Computed values

Task: estimate the r2SCAN meta-GGA result for an O atom (bonded to 4 Zn; 3.50 Å from the defect) at an O vacancy (charge +2; the missing O was bonded to 1 In, 1 Ga and 2 Zn; nearest metals Zn at 1.6 Å, In at 2.3 Å, Zn at 2.3 Å, Ga at 2.7 Å and In at 3.4 Å) in amorphous InGaZnO4 quenched at 270 K/ps (remark: such values missed their lab check; a learned potential made the glass).
Answer: quadrupole coupling C_Q of ¹⁷O 3.24 MHz and field-gradient asymmetry η 0.54

Q: What does LAK on r2SCAN geometries give for an O atom (neighbours Ga at 1.91 Å (which has 4 O), Ga at 1.91 Å (4 O), Zn at 2.01 Å (3 O), Zn at 2.14 Å (4 O); 2.68 Å from the defect) at an O vacancy holding one H (charge +1; as H on metal; the missing O was bonded to 1 Ga and 3 Zn; nearest metals Zn at 1.7 Å, Zn at 1.8 Å, Zn at 2.6 Å, Ga at 3.2 Å and Ga at 3.2 Å) in non-crystalline Ga-Zn oxide of metal composition Ga:Zn = 1:1 (remark: such values missed their lab check; a learned potential made the glass; includes a lasting rearrangement of the glass)?
A: The quadrupole coupling C_Q of ¹⁷O is 2.55 MHz and the field-gradient asymmetry η is 0.84.

Q: What does HSE06 on r2SCAN geometries give for an O atom (bonded to 2 In and 1 Zn at 1.87 to 2.13 Å) in non-crystalline In-Zn oxide of metal composition In:Zn = 1:1 (undefected host, quenched structure no. 4) (remark: such values missed their lab check; a learned potential made the glass)?
A: The quadrupole coupling C_Q of ¹⁷O is 3.33 MHz.

Task: estimate the r2SCAN meta-GGA result for an O atom (bonded to 2 In and 1 Ga at 1.84 to 2.25 Å) in amorphous In-Ga oxide (In:Ga = 1:1) (defect-free, quenched sample 4) (remark: such values missed their lab check; a learned potential made the glass).
Answer: quadrupole coupling C_Q of ¹⁷O 5.62 MHz and field-gradient asymmetry η 0.27